Computed values

HSE06-D3(BJ)//r2SCAN+rVV10 gives the etch reaction ZnCl2(s) + 2 HI(g) → ZnI2(g) + 2 HCl(g) of ZnCl₂ (bulk) (space group Pna21) (remark: only r2SCAN+rVV10 has a lab check's verdict) a total reaction energy per atom removed of 1.02 eV.
PBEsol on rescaled r2SCAN geometries predicts that interstitial helium diffusion in Ti₅Si₃ (space group #193) (remark: not checked against measurements) has a classical energy barrier to three-dimensional migration (no ZPE) of 2.38 eV and an activation energy for three-dimensional migration including r2SCAN zero-point energy of 2.41 eV.
r2SCAN+rVV10 predicts that the band of the Si-H stretch of SiH bonded to three Si (4 modes per cell) at the reacting site after the step BCl3(g) → BCl2* + Cl* (at two bonded surface atoms (bare Si and bare Si)) on otherwise H-covered Si(110) (1.3 nm² cell) (remark: the product may have lower forms) has a bond length averaged over the stretching bonds of 1.490 Å and a bond-parallel Cartesian force constant k_∥ between the two bonded atoms of 16.2 eV/Å².
TASK on r2SCAN geometries gives BAs:C (F-43m, N_C = 5.7×10²⁰ cm⁻³, 1.56% of As sites) (periodically repeated neutral dopants, lattice constants fixed at the undoped r2SCAN values, no SOC) (remark: not checked against measurements) a depth of the Fermi level below the VBM (pristine host, same hole density, compensating jellium) of 0.285 eV.
r2SCAN+rVV10 gives the ligand transfer F* + GaCl3 → Cl* + GaFCl2, which hands Cl to a top Zr atom (originally bonded to 6 F) on β-ZrF₄ (100) surface (in-plane supercell area: 1.54 nm2) a zero-point correction to the activation barrier from the adsorbed state of 0.00 eV, a ZPE correction to the transition-state energy (vs. separated reactants) of 0.03 eV, a zero-point correction to the adsorption energy before reaction of 0.03 eV and a ZPE(separated products) − ZPE(separated reactants) of 0.00 eV.
r2SCAN meta-GGA gives a Ga atom (bonded to 4 O; 3.27 Å from the defect) at an O vacancy holding two H (charge 0; as two H on metals; the missing O was bonded to 1 In and 2 Ga; nearest metals In at 1.9 Å, Ga at 2.0 Å, Ga at 2.5 Å, Ga at 3.2 Å and Ga at 3.6 Å) in amorphous indium gallium zinc oxide with an atomic ratio of In:Ga:Zn = 2:3:1 (remark: such values missed their lab check; a learned potential made the glass; includes a lasting rearrangement of the glass) a ⁷¹Ga quadrupolar coupling constant C_Q of 20.6 MHz and a quadrupolar asymmetry parameter η_Q of 0.29.
HSE06 hybrid DFT predicts that a Zn atom (bonded to 1 H at 1.63 Å and 3 O at 1.97 to 2.03 Å; bonded to the added H; 5.9 Å into the amorphous InGaZnO4 from the interface) at an O vacancy with added 2 H (charge +2; 6.8 Å into the amorphous InGaZnO4 from the interface) in a stack of amorphous Al2O3 on amorphous InGaZnO4 (remark: one small model of the interface; includes a wider rearrangement of the stack; atoms move off their sites) has an IAO partial charge on Zn in the ground state of 1.49 e.
r2SCAN ΔSCF on r2SCAN+rVV10 geometries predicts that a C atom (in C2H6ClSi; bonded to 3 H and Si; C-Si 1.83 Å) of reacted SiMe2Cl2 (split into C2H6ClSi (on O) and Cl (on Al)) on bare α-Al2O3(0001) (coverage 0.73 per nm²) (remark: its lab check passed, but had no case like this; other products may be lower) has a C 1s core ionization energy (relative to the vacuum level of the surface with no adsorbate, calibrated using one experimental peak) of 288.58 eV.